DFT results

HSE06 run on CaLaPd5As2 (P4/mmm), point defect As_i^×, 36-atom cell finished: DOS near EF (about ±0.4 eV) = 0.290 states/eV per atom
HSE06 run on ScRh2PtB (P2/m) finished: DOS near EF (about ±0.4 eV) = 0.068 states/eV per atom
HSE06 run on Y6C3Se2 (C2/m), neutral B interstitial, 33-atom cell finished: DOS near EF (about ±0.4 eV) = 0.319 states/eV per atom
r²SCAN run on SrMg8Zn4 (I4/mmm), point defect V_Sr^×, 52-atom cell finished: DOS near EF (about ±0.4 eV) = 0.383 states/eV per atom
HSE06 run on AgSn2Sb3 (Cc), point defect Ga_Sn (site 2 of 2), 1 in 12 finished: DOS near EF (about ±0.4 eV) = 0.169 states/eV per atom
HSE06 run on SrMoNiP2 (I-4m2), point defect V_Ni^×, 25-atom cell finished: DOS near EF (about ±0.4 eV) = 0.355 states/eV per atom
r²SCAN run on Pd2AuBi (Fm-3m) finished: DOS near EF (about ±0.4 eV) = 0.346 states/eV per atom
HSE12 run on ZrNb3C3 (R3m) finished: DOS near EF (about ±0.4 eV) = 0.426 states/eV per atom